Compound  Symmetry  Case  Theory  Remark  k_stretch(Pt–Ge) for the 4 nearest Ge atoms [eV/Å²]
diamond-cubic Ge  Fd-3m, no. 227  Pt at a substitutional site (Pt_Ge), neutral charge state  HSE06  rough, as its electronic state depends on the k-points; rough, as an atom is too loosely held to be harmonic; the force constants are rough  8.0